Compound & Space group & System & Method & Magnetic moment per atom [μB per atom] \\
\hline
Ba2FeO6Ta & Fm-3m, cubic & magnetic configuration: parallel & WC & 0.50 \\
Nb2PtV & P42/mmc, tetragonal & in the ferromagnetic phase & DFT (PBEsol) & 0.07 \\
CoF4Rb2 & I4/mmm, tetragonal & in the ferromagnetic phase & rMS-RPBEl & 0.43 \\
MnNiZn2 & I4/mmm, tetragonal & 3 GPa & DFT (PBEsol) & 0.85 \\
Hg3Mn4S3Te4 & R3m, rhombohedral & cell parameters taken from Hg3Zn4S3Te4 & DFT (PBEsol) & 1.37 \\
CoNi3Pd & Imm2, orthorhombic & [001] axis strained uniaxially by +2.4% & r2SCAN meta-GGA & 0.89 \\
AgCr4MnSe8 & F-43m, cubic & (001)-plane biaxial strain: -2.4% & v2-sregTM & 1.14 \\
HfMnCoRh & F-43m & +1% uniaxial strain along [001] & rMS-RPBEl & 1.29 \\
Fe2Ga2O5 & P-3m1, trigonal & (11-20)-layered antiferromagnetic order & rVV10 & 0.00 \\
MnN & I4/mmm & +1% biaxial strain in the (100) plane & r2SCAN meta-GGA & 0.00 \\
CoRhTiTl & I-4m2, tetragonal & - & r2SCAN meta-GGA & 0.00 \\
MnSb2Ti & P-3m1, trigonal & magnetic configuration: parallel & r2SCAN meta-GGA & 1.12 \\